Computed values

RPBE ΔSCF on r²SCAN+rVV10 geometries predicts that a surface Co atom (bonded to 9 Co, and to Mo of the adsorbate; level with the adsorbate-free surface's top heavy atom; one of 2 alike) beside the adsorbed product of the step MoCl3* → MoCl2* + Cl* (earlier: MoCl5 dissociates at its bond to Cl, then the fragment gives Cl to the face) on bare Co(0001) (coverage 1.19 per nm²) (remark: its lab check passed, but had no case like this; its calibration, in a metal, may not carry over; the product may have lower forms; about the mean of a spin-split line) has a core-level Co 2p3/2 binding energy (from the Fermi level, calibrated to one measured line) of 778.62 eV.